Calculated properties

When Y3Sc2S7 (C2/m) is calculated with r²SCAN, the imaginary dielectric function ε2 (interband only) at 0.5 eV is 4.2, the imaginary dielectric function ε2 (interband only) at 0.75 eV is 3.8, the imaginary dielectric function ε2 (interband only) at 1 eV is 4.5, the imaginary dielectric function ε2 (interband only) at 1.25 eV is 4.0, the imaginary dielectric function ε2 (interband only) at 1.5 eV is 2.6 and the imaginary dielectric function ε2 (interband only) at 2 eV is 0.50.
We ran r²SCAN on TmCo4B (P6/mmm) and found that its imaginary dielectric function ε2 (interband only) at 0.5 eV is 71, its imaginary dielectric function ε2 (interband only) at 0.75 eV is 57, its imaginary dielectric function ε2 (interband only) at 1 eV is 50, its imaginary dielectric function ε2 (interband only) at 1.25 eV is 38, its imaginary dielectric function ε2 (interband only) at 1.5 eV is 31 and its imaginary dielectric function ε2 (interband only) at 2 eV is 23.
When La3Ir2Al4 (C2/m) is calculated with r²SCAN, the imaginary dielectric function ε2 (interband only) at 0.5 eV is 68, the imaginary dielectric function ε2 (interband only) at 0.75 eV is 40, the imaginary dielectric function ε2 (interband only) at 1 eV is 37, the imaginary dielectric function ε2 (interband only) at 1.25 eV is 31, the imaginary dielectric function ε2 (interband only) at 1.5 eV is 26 and the imaginary dielectric function ε2 (interband only) at 2 eV is 18.
We ran r²SCAN on SrGe (Cmcm) and found that its imaginary dielectric function ε2 (interband only) at 0.5 eV is 8.8, its imaginary dielectric function ε2 (interband only) at 0.75 eV is 8.6, its imaginary dielectric function ε2 (interband only) at 1 eV is 7.4, its imaginary dielectric function ε2 (interband only) at 1.25 eV is 4.0, its imaginary dielectric function ε2 (interband only) at 1.5 eV is 6.5 and its imaginary dielectric function ε2 (interband only) at 2 eV is 11.
We ran r²SCAN on YPd4Au5 (C2/m) and found that its imaginary dielectric function ε2 (interband only) at 3 eV is 12 and its imaginary dielectric function ε2 (interband only) at 5 eV is 6.3.
We ran r²SCAN on Ni5Pd3 (P4/mmm) and found that its imaginary dielectric function ε2 (interband only) at 3 eV is 10 and its imaginary dielectric function ε2 (interband only) at 5 eV is 5.0.
When TiSbS4 (P2/m) is calculated with r2SCAN+rVV10, the imaginary dielectric function ε2 (interband only) at 3 eV is 4.6 and the imaginary dielectric function ε2 (interband only) at 5 eV is 11.
We ran r²SCAN on GdIn (P4/mmm) and found that its imaginary dielectric function ε2 (interband only) at 3 eV is 13 and its imaginary dielectric function ε2 (interband only) at 5 eV is 7.1.
When Cu4Zn8In (I4/mmm) is calculated with r²SCAN, the imaginary dielectric function ε2 (interband only) at 3 eV is 8.3 and the imaginary dielectric function ε2 (interband only) at 5 eV is 4.3.
When Sc2PtGe (P21/m) is calculated with r²SCAN, the imaginary dielectric function ε2 (interband only) at 0.5 eV is 34, the imaginary dielectric function ε2 (interband only) at 0.75 eV is 32, the imaginary dielectric function ε2 (interband only) at 1 eV is 40, the imaginary dielectric function ε2 (interband only) at 1.25 eV is 30, the imaginary dielectric function ε2 (interband only) at 1.5 eV is 26 and the imaginary dielectric function ε2 (interband only) at 2 eV is 20.
We ran r²SCAN on La3Ga5 (Cmcm) and found that its imaginary dielectric function ε2 (interband only) at 0.5 eV is 73, its imaginary dielectric function ε2 (interband only) at 0.75 eV is 32, its imaginary dielectric function ε2 (interband only) at 1 eV is 25, its imaginary dielectric function ε2 (interband only) at 1.25 eV is 23, its imaginary dielectric function ε2 (interband only) at 1.5 eV is 25 and its imaginary dielectric function ε2 (interband only) at 2 eV is 21.
When Fe5Ir3 (Cmmm) is calculated with r²SCAN, the imaginary dielectric function ε2 (interband only) at 0.5 eV is 82, the imaginary dielectric function ε2 (interband only) at 0.75 eV is 57, the imaginary dielectric function ε2 (interband only) at 1 eV is 38, the imaginary dielectric function ε2 (interband only) at 1.25 eV is 30, the imaginary dielectric function ε2 (interband only) at 1.5 eV is 23 and the imaginary dielectric function ε2 (interband only) at 2 eV is 21.
When Rh3Zn2Ga (Cmmm) is calculated with r²SCAN, the imaginary dielectric function ε2 (interband only) at 3 eV is 12 and the imaginary dielectric function ε2 (interband only) at 5 eV is 4.1.
We ran r²SCAN on LaAg2Al10 (Fmmm) and found that its imaginary dielectric function ε2 (interband only) at 3 eV is 14 and its imaginary dielectric function ε2 (interband only) at 5 eV is 3.7.
We ran r²SCAN on ScTaRuIr (F-43m) and found that its imaginary dielectric function ε2 (interband only) at 0.5 eV is 81, its imaginary dielectric function ε2 (interband only) at 0.75 eV is 28, its imaginary dielectric function ε2 (interband only) at 1 eV is 18, its imaginary dielectric function ε2 (interband only) at 1.25 eV is 17, its imaginary dielectric function ε2 (interband only) at 1.5 eV is 16 and its imaginary dielectric function ε2 (interband only) at 2 eV is 17.
We ran r²SCAN on CaZrTiIr2 (I-4m2) and found that its imaginary dielectric function ε2 (interband only) at 0.5 eV is 44, its imaginary dielectric function ε2 (interband only) at 0.75 eV is 24, its imaginary dielectric function ε2 (interband only) at 1 eV is 18, its imaginary dielectric function ε2 (interband only) at 1.25 eV is 15, its imaginary dielectric function ε2 (interband only) at 1.5 eV is 15 and its imaginary dielectric function ε2 (interband only) at 2 eV is 14.